Computed values

amorphous Ga-Zn mixed oxide with a molar Ga-to-Zn ratio of 2:1, 12 O atoms (those within 4 Å of the defect) at an O vacancy holding one H (charge +1; as H on metal; the missing O was bonded to 2 Ga and 1 Zn; nearest metals Ga at 1.6 Å, Zn at 2.4 Å, Ga at 2.4 Å, Ga at 3.1 Å and Ga at 3.1 Å)
functional: r2SCAN meta-GGA
remark: not checked against measurements; a learned potential made the glass; without the cell's charged background, about 0.2 eV higher per unit of positive charge
average initial-state O 1s core-level binding energy shift relative to the same atoms in the defect-free structure: 0.13 eV